{"compound": "BH3 adsorbed on the W(110) surface", "method": "rev-vdW-DF2", "shortest bond from adsorbate B to surface W [Å]": 2.28, "shortest bond from adsorbate H to surface W [Å]": 1.97, "longest B-H bond length within the adsorbate [Å]": 1.29}